| Crystal | Symmetry | Case | Method | Remark | Density of states within about 0.4 eV of the Fermi level [states/eV per atom] |
|---|---|---|---|---|---|
| TaNb2MoAl12 | No. 47 | Al-site Ge (site 6 of 6), dopant: Ge, 4.17% | revTPSS | - | 0.328 |
| ordered PtGe0.5Si0.5 | No. 11 | Si-site Bi, sublattice concentration 1/8 | r²SCAN | - | 0.262 |
| cubic Nb3Sn | - | Sn-site As, dopant: As, 25% | GGA-PBEsol | doubtful | 0.899 |
| LaPd2Ge2 | No. 139 | - | LAK | - | 0.514 |
| Cu2TlTe2 | I4/mmm | Ni substituting for Cu, 25% Ni | GGA-PBE | - | 0.447 |
| MoSi2-type Ti2Zn | I4/mmm | - | GGA-PBEsol | - | 0.929 |
| In2S2Se | No. 9 | S-site Br (site 2 of 2), dopant: Br, 25% | revTPSS | doubtful | 0.312 |
| Sr2CuO4 | No. 139 | - | LDA | doubtful | 0.408 |
| Ti3Ni3Al2 | No. 6 | - | PW91 | - | 0.973 |
| Sn7Si5 | No. 156 | Sn-site Al (site 6 of 7), dopant: Al, 14.3% | GGA-PBE | - | 0.209 |
| LaSbTe | No. 129 | - | PBE+D3(BJ) | doubtful | 0.210 |
| HfPtSe4 | No. 164 | - | LDA | - | 0.171 |